Calculated properties

- CaNi₂P₂(001) surface (I4/mmm), terminated by P over 2 Ni: r²SCAN work function 5.15 eV